We ran r2SCAN on Y3Ir (Pnma) and found that its Bader charge on Ir is -3.25 e.
We ran r2SCAN on Y4Ir (Pbcm) and found that its Bader charge on Ir is -3.17 e.